Simulation summary

- RbMgAlF6 [Imma]: r2SCAN b-axis hole effective mass 4.0 m0, mh* along c 17 m0, a-axis hole effective mass 30 m0
- Ca3MgO4 [P4/mmm]: r2SCAN hole effective mass mh* in the (001) plane 1.3 m0, mh* along c 3.0 m0
- gallium(III) oxide (Ga2O3) [R-3]: r2SCAN hole effective mass mh* in the (001) plane 2.5 m0, mh* along c 3.2 m0
- Tl4TeCl2 [I-42d]: r²SCAN+rVV10 hole effective mass mh* in the (001) plane 0.55 m0, mh* along c 2.2 m0
- Na2CeSbTe4 [P2/m]: r²SCAN+rVV10 b-axis hole effective mass 42 m0
- C9H7ClO2 [P21/c]: r²SCAN+rVV10 b-axis hole effective mass 6.0 m0, hole eff. mass (12° from [101]) 7.1 m0, hole eff. mass (27° from [10−1]) 29 m0
- Cs2Ag2CaBr6 [C2/m]: r²SCAN+rVV10 b-axis hole effective mass 0.72 m0, hole mass 18° off the a-axis 1.3 m0, mh at 18° to the (001) plane normal 7.5 m0
- Li2TlCrF8 [Cmmm]: r²SCAN+U a-axis hole effective mass 11 m0, b-axis hole effective mass 22 m0
- CaSnV2O8 [C2/m]: r2SCAN b-axis hole effective mass 1.1 m0, hole eff. mass (13° from [10−1]) 3.0 m0, hole effective mass along [101] 6.6 m0
- CaSn3S4 [Pm]: r²SCAN+rVV10 b-axis hole effective mass 0.15 m0, effective mass of holes at 13° to the bc-plane normal 0.17 m0, mh* (13° from c) 0.63 m0
- GaSiSe [R-3m]: r²SCAN+rVV10 hole effective mass mh* in the (001) plane 1.2 m0, mh* along c 0.12 m0
- GaV2O6 [P42nm]: r²SCAN+U hole effective mass mh* in the (001) plane 16 m0, mh* along c 35 m0
- SnGe3Te4 [Pmn21]: r²SCAN+rVV10 b-axis hole effective mass 0.18 m0, a-axis hole effective mass 0.21 m0, mh* along c 0.35 m0
- Ho3InS6 [Pnnm]: r2SCAN b-axis hole effective mass 1.1 m0, mh* along c 1.2 m0, a-axis hole effective mass 1.5 m0
- Rb3LaPu2O9 [P3m1]: r2SCAN hole effective mass mh* in the (001) plane 16 m0, mh* along c 23 m0
- K2Pu2O7 [C2/c]: r2SCAN hole eff. mass (8° from [10−1]) 1.8 m0, hole eff. mass (26° from [101]) 4.2 m0, b-axis hole effective mass 6.1 m0